compound & symmetry & case & functional & remark & result \\
\hline
orthorhombic YO(NO$_{3}$) & No. 54 & electron transport & HSE06 + spin-orbit coupling & The electrons are so heavy that they may hop rather than move in bands, which the calculation assumes & thermoelectric power (TEP) at 900 K with doping of 1e+18 per cubic centimetre -850 μV/K; thermoelectric power (TEP) at 900 K with doping of 1e+19 per cubic centimetre -652 μV/K; thermoelectric power (TEP) at 900 K with doping of 1e+20 per cubic centimetre -453 μV/K; thermoelectric power (TEP) at 900 K with doping of 1e+21 per cubic centimetre -253 μV/K \\
K2CdSn & Cmcm & at 300 K & r2SCAN & - & intragrain lattice thermal conductivity along a for a grain size of 100 nm 0.50 W/(m·K); phonon thermal conductivity in the b direction inside one 100 nm grain 0.57 W/(m·K); κ$_{L}$ along c in a single 100 nm grain 0.80 W/(m·K) \\
orthorhombic ZnGeN$_{2}$ & No. 33 & - & r2SCAN & - & temperature derivative of thermal pressure in the a direction at room temperature 2.5 MPa/K; compressive thermal stress along b per unit temperature rise in a fixed cell at room temperature 2.8 MPa/K; thermal pressure coefficient along the c axis at room temperature 2.5 MPa/K \\
orthorhombic Ba$_{2}$Cu$_{3}$O$_{5}$ & No. 65 & at 600 K & r2SCAN & - & Λ$_{median}$ of heat-carrying phonons 9.8 nm; median group velocity of heat-carrying phonons 2.8 km/s; thermal-conductivity-weighted median phonon lifetime 3.3 ps \\
rhombohedral Sr$_{2}$NH & No. 166 & - & r2SCAN & - & static dielectric constant 18.3 \\
orthorhombic SrAu$_{2}$P$_{4}$ & No. 70 & - & r2SCAN & - & mean vibrational wavenumber of the Sr sublattice 78 cm-1; mean vibrational wavenumber of the Au sublattice 84 cm-1; mean vibrational wavenumber of the P sublattice 298 cm-1 \\
orthorhombic AlSbO$_{4}$ & No. 65 & at 300 K & r2SCAN & - & frequency at which the normalised accumulated lattice thermal conductivity reaches 50% 125 cm-1; frequency at which the normalised accumulated lattice thermal conductivity reaches 90% 313 cm-1 \\
trigonal Mg$_{3}$Ta$_{6}$O$_{11}$ & No. 164 & holes & r2SCAN + spin-orbit coupling & The undoped crystal's own electrons and holes change the coefficient by 10 μV/K or more up to 10¹⁹ per cm³ at 600 K and up to 10²⁰ at 900 K, and the second set's often at heavier doping and lower temperature too. Those values, of which some even have their sign reversed, hang on the gap, and on giving electrons and holes the same relaxation time. r2SCAN usually makes a gap too narrow. HSE06 gives these bands a gap of 1.17 eV & peak τ-scaled power factor σS²/τ at room temperature 4.8 ×10¹⁰ W/(m K² s); peak τ-scaled power factor σS²/τ at 600 K 12 ×10¹⁰ W/(m K² s); peak τ-scaled power factor σS²/τ at 900 K 19 ×10¹⁰ W/(m K² s) \\
RuAl2 & Fddd & - & r2SCAN & - & mean vibrational wavenumber of the Ru sublattice 193 cm-1; mean vibrational wavenumber of the Al sublattice 316 cm-1 \\
orthorhombic PbFeO(BO$_{3}$) & No. 62 & - & r2SCAN+U & - & rms displacement of Pb along the a axis at 298 K 0.100 Å; rms displacement of Pb along the b axis at 298 K 0.099 Å; √⟨u_c²⟩ of Pb at 298 K 0.082 Å; rms displacement of Fe along the a axis at 298 K 0.095 Å; rms displacement of Fe along the b axis at 298 K 0.065 Å; √⟨u_c²⟩ of Fe at 298 K 0.081 Å \\
CuP2 & P21/c & - & r2SCAN & - & rms displacement of Cu along the a axis at 298 K 0.088 Å; rms displacement of Cu along the b axis at 298 K 0.107 Å; √⟨u_c²⟩ of Cu at 298 K 0.102 Å; rms displacement of P along the a axis at 298 K 0.076 Å; rms displacement of P along the b axis at 298 K 0.074 Å; √⟨u_c²⟩ of P at 298 K 0.075 Å \\
triclinic GdMoO$_{4}$Br & No. 2 & - & r2SCAN & - & maximum phonon wavenumber 976 cm-1; highest zone-centre LO frequency 971 cm-1; ⟨ω$_{ph}$⟩ 318 cm-1; Θ$_{D}$ from the first moment of the phonon DOS 609 K; largest gap in the vibrational density of states (VDOS) 324 cm-1; zero-point energy 59.1 meV/atom \\
rhombohedral Ba$_{3}$Yb$_{4}$O$_{9}$ & No. 146 & - & r2SCAN & - & nearest-neighbour Yb–O distance 2.18 Å; nearest-neighbour Ba–O distance 2.68 Å \\
La3NS3 & Pnma & - & r2SCAN & - & rms displacement of S along the a axis at 298 K 0.103 Å; rms displacement of S along the b axis at 298 K 0.095 Å; √⟨u_c²⟩ of S at 298 K 0.101 Å \\
rhombohedral Mg$_{3}$In$_{2}$S$_{6}$ & No. 146 & at 300 K & r2SCAN+rVV10 & - & Λ$_{median}$ of heat-carrying phonons 63 nm; median group velocity of heat-carrying phonons 2.2 km/s; thermal-conductivity-weighted median phonon lifetime 31 ps \\
monoclinic Sr$_{2}$CoRuO$_{6}$ & No. 12 & - & r2SCAN+U and HSE06 & - & electronic part of the relative permittivity (ε$_{el}$) 6.79; lattice contribution to the static dielectric constant 27.9; optical index n 2.61; birefringence 0.371; below-bandgap Fresnel reflectance 0.198; electronic polarisability 18.8 Å³ per formula unit \\
δ-ZnCl$_{2}$ & - & - & r2SCAN+rVV10 & - & phonon free energy F$_{ph}$(50 K) 31 meV/atom; phonon free energy F$_{ph}$(100 K) 26 meV/atom; phonon free energy F$_{ph}$(200 K) 4 meV/atom; phonon free energy F$_{ph}$(298 K) -29 meV/atom; phonon free energy F$_{ph}$(600 K) -171 meV/atom; phonon free energy F$_{ph}$(1000 K) -419 meV/atom \\
hexagonal LaPt$_{5}$ & No. 191 & - & PBEsol + spin-orbit coupling & - & λ 0.43; percentage of the electron-phonon coupling constant λ from the three lowest branches 30 %; SC transition temperature (Tc) 0.31 K; superconducting Tc from anisotropic theory 0.40 K; McMillan T$_{c}$ 0.36 K; Allen–Dynes T$_{c}$ 0.36 K \\
elpasolite Cs2NaYBr6 & Fm-3m & holes & r2SCAN + spin-orbit coupling & - & peak τ-scaled power factor σS²/τ at room temperature 18 ×10¹⁰ W/(m K² s); peak τ-scaled power factor σS²/τ at 600 K 32 ×10¹⁰ W/(m K² s); peak τ-scaled power factor σS²/τ at 900 K 37 ×10¹⁰ W/(m K² s) \\
Ba3CrN3 & P63/m & - & r2SCAN & - & square root of the per-axis mean-square displacement (MSD) of Ba at 0 K 0.040 Å; square root of the per-axis mean-square displacement (MSD) of Cr at 0 K 0.042 Å; square root of the per-axis mean-square displacement (MSD) of N at 0 K 0.066 Å \\
monoclinic ZnGeO$_{3}$ & No. 15 & at 600 K & r2SCAN & - & 100 × F$_{cubic}$/F$_{harmonic}$ at classical thermal displacements 21; four-phonon scattering as a percentage of all scattering of heat-carrying phonons 21; off-diagonal contribution to lattice thermal conductivity in percent 29 \\
K3Au3As2 & R-3m & at 300 K & r2SCAN+rVV10 & - & 100 × F$_{cubic}$/F$_{harmonic}$ at classical thermal displacements 26; four-phonon scattering as a percentage of all scattering of heat-carrying phonons 21; off-diagonal contribution to lattice thermal conductivity in percent 14 \\
orthorhombic Ba$_{2}$YInSe$_{5}$ & No. 36 & holes & HSE06 + spin-orbit coupling & - & thermoelectric power (TEP) at room temperature with doping of 1e+18 per cubic centimetre 477 μV/K; thermoelectric power (TEP) at room temperature with doping of 1e+19 per cubic centimetre 286 μV/K; thermoelectric power (TEP) at room temperature with doping of 1e+20 per cubic centimetre 134 μV/K; thermoelectric power (TEP) at room temperature with doping of 1e+21 per cubic centimetre 37 μV/K \\
orthorhombic SrAl$_{2}$Se$_{2}$S$_{2}$ & No. 66 & - & r2SCAN+rVV10 & - & formation energy relative to the convex hull 11 meV/atom; cohesive energy E$_{c}$ 4.57 eV/atom; crystal density 3.46 g/cm³ \\
orthorhombic SrGeOS$_{2}$ & No. 19 & - & r2SCAN & - & largest linear electro-optic coefficient 1.47 pm/V; maximum n³r 11.2 pm/V; largest electro-optic n³r normalised to the permittivity along the field 1.21 pm/V \\
Ag2In2Se3S & C2 & - & HSE06 + spin-orbit coupling & - & ratio of electrical conductivity to relaxation time at 600 K without doping 4.4e-05 ×10¹⁸ per Ω m s; ratio of electrical conductivity to relaxation time at 900 K without doping 0.0038 ×10¹⁸ per Ω m s \\
tetragonal CuAl$_{2}$AsSe$_{2}$ & No. 119 & - & r2SCAN & signs depend on the cell's orientation & piezo constant e15 0.01 C/m²; piezo constant e31 0.02 C/m² \\
rhombohedral BiFe(BO$_{3}$)$_{2}$ & No. 148 & - & r2SCAN+U and HSE06 & - & highest polar LO phonon frequency 1354 cm-1 \\
orthorhombic Al$_{2}$Te$_{2}$Se & No. 44 & - & r2SCAN+rVV10 and r2SCAN & - & max. longitudinal piezo coefficient e 0.23 C/m²; maximum longitudinal piezoelectric strain constant 4.5 pC/N; maximum shear piezoelectric charge constant 10.6 pC/N; hydrostatic charge coefficient d$_{h}$ (absolute value) 2.6 pC/N; effective g$_{33}$ along the optimum direction 61.2 mV m/N; highest thickness coupling coefficient k_t² 1.0 % \\
wurtzite-derived ZnTiN$_{2}$ & - & - & r2SCAN & - & specific heat capacity at constant volume c$_{V}$ (T = 298 K) 0.517 kJ/(kg K) \\
inverse spinel MgIn$_{2}$O$_{4}$ & No. 74 & - & r2SCAN & without LO-TO splitting & top zone-centre optical mode 666 cm-1 \\
monoclinic AgVOF$_{4}$ & No. 14 & electron transport & r2SCAN + spin-orbit coupling & The undoped crystal's own electrons and holes change the coefficient by 10 μV/K or more up to 10¹⁸ per cm³ at 900 K, and the second set's often at heavier doping and lower temperature too. Those values hang on the gap, and on giving electrons and holes the same relaxation time. r2SCAN usually makes a gap too narrow. HSE06 gives these bands a gap of 3.22 eV; The electrons are so heavy that they may hop rather than move in bands, which the calculation assumes & thermoelectric power (TEP) at room temperature with doping of 1e+18 per cubic centimetre -851 μV/K; thermoelectric power (TEP) at room temperature with doping of 1e+19 per cubic centimetre -652 μV/K; thermoelectric power (TEP) at room temperature with doping of 1e+20 per cubic centimetre -454 μV/K; thermoelectric power (TEP) at room temperature with doping of 1e+21 per cubic centimetre -253 μV/K \\